Compound  Case  Method  Remark  Gibbs free energy at 25 °C of the upper point relative to the lower point (points taken from the ωB97M-V barrier) [kJ/mol]
aqueous cleavage of the Hf-N bond of Hf(NH2)3-NHHf(NH2)3 (a cluster model of a nitrogen-rich nitride of Hf) by HF with H3O⁺  via initial addition of the incoming ligand to the metal, 1 M etchant as a preformed complex, 3 added explicit waters  B3LYP-D4/C-PCM  this method missed its lab check; the metal has fewer neighbors than in many solids, so may react far more easily than its film; the metal may hold too few waters; ωB97M-V's barriers on metals are below measured ones; forms with a further bridge, which can be much lower, were left out  36.2
aqueous cleavage of the Si-O bond of Si(OSiH3)F2-OSiH3 (a cluster model of SiO2) by water (helped by acetic acid)  3 additional explicit H₂O, etchant at 1 mol L⁻¹, associative reaction path  B3LYP-D4/C-PCM  this method missed its lab check  40.1
neutral Si–N hydrolysis of Si(OH)3-NH2 (Si3N4 cluster model) in water  1 further explicit water, in pure water, associative path  B3LYP-D4/C-PCM  this method missed its lab check; ωB97M-V's Si-N barriers are far below those from measured etch rates  70.0
Si–O bond hydrolysis of the low-k SiCOH model cluster Si(CH3)(OH)2-OSi(OH)3 in liquid water  associative mechanism, in pure water, 3 extra water molecules treated explicitly  B3LYP-D4/C-PCM  this method missed its lab check  98.6
the aqueous cleavage of the Ga-P bond of GaCl2(H2O)-PH2 (a cluster model of GaP) by HCl  3 further explicit waters, etchant at 1 mol/L, its parts already together, a path on which the metal first binds the new group  B3LYP-D4/C-PCM  this method missed its lab check; the metal has fewer neighbors than in many solids, so may react far more easily than its film; the metal may hold too few waters; ωB97M-V's barriers on metals are below measured ones  24.1
splitting of the silicon model compound Si(OH)3-SiH3 at the Si-Si bond by the HF2⁻ anion in water  6 additional explicit H₂O, etchant at 1 mol L⁻¹, associative reaction path  B3LYP-D4/C-PCM  this method missed its lab check  74.9
the aqueous cleavage of the Si-Br bond of Si(SiH3)3-Br (a cluster model of silicon after a halogen's etch) by water (helped by F⁻)  3 further explicit waters, etchant at 1 mol/L, associative path  B3LYP-D4/C-PCM  this method missed its lab check; rough, as its top isn't a saddle  36.6
aqueous cleavage of the Si-O bond of Si(CH3)3-OSi(OH)3 (a cluster model of a silylated oxide or low-k film) by H2O2 (keeping its O-O bond)  3 additional explicit H₂O, etchant at 1 mol L⁻¹, associative reaction path  B3LYP-D4/C-PCM  this method missed its lab check  145.1
the aqueous cleavage of the Si-C bond of Si(OH)3-CH2SiH3 (a cluster model of SiC or SiCO) by HF2⁻  4 further explicit waters, etchant at 1 mol/L, associative path  B3LYP-D4/C-PCM  this method missed its lab check  158.8
cleavage of the Si–N bond of the silicon nitride cluster model Si(OH)F2-NHSiH3 by H3PO4 in aqueous solution  3 additional explicit H₂O, etchant at 1 mol L⁻¹, associative reaction path  B3LYP-D4/C-PCM  this method missed its lab check; ωB97M-V's Si-N barriers are far below those from measured etch rates  28.4
the aqueous cleavage of the Si-Si bond of Si(OSiH3)2(SiH3)-SiH3 (a cluster model of silicon under its native oxide) by F⁻  3 further explicit waters, etchant at 1 mol/L, associative path  B3LYP-D4/C-PCM  this method missed its lab check; rough, as its top isn't a saddle  72.9
Ge-Ge cleavage step of SiGe etching by aqueous HF (modeled with the GeH(SiH3)2-GeH3 cluster)  3 more waters included explicitly, 1 mol dm⁻³ etchant, proceeds directly with no adduct  B3LYP-D4/C-PCM  this method missed its lab check; ωB97M-V's barriers for Ge and SiGe are far above those from measured etch rates  175.8
Si–O scission in SiO2 by F⁻(aq) with NH4⁺(aq) (cluster model: Si(OSiH3)(OH)2-OSiH3)  3 more waters included explicitly, 1 mol dm⁻³ etchant with its components already associated, proceeds associatively  B3LYP-D4/C-PCM  this method missed its lab check  75.5
aqueous cleavage of the Si-O bond of Si(OH)2-O in the ring Si(OH)2O(SiH2O)2 (a cluster model of strained SiO2) by water (helped by H3PO4)  3 additional explicit H₂O, etchant at 1 mol L⁻¹, associative reaction path  B3LYP-D4/C-PCM  this method missed its lab check  74.3
the aqueous cleavage of the Si-N bond of Si(NHSiH3)(NH2)2-NH2 (a cluster model of silicon nitride) by HF with H3O⁺  3 further explicit waters, etchant at 1 mol/L, its parts already together, associative path  B3LYP-D4/C-PCM  this method missed its lab check; ωB97M-V's Si-N barriers are far below those from measured etch rates  30.2
the aqueous cleavage of the Si-C bond of Si(OH)3-CH2CH2SiH3 (a cluster model of SiC or SiCO) by HF  3 further explicit waters, etchant at 1 mol/L, associative path  B3LYP-D4/C-PCM  this method missed its lab check  184.0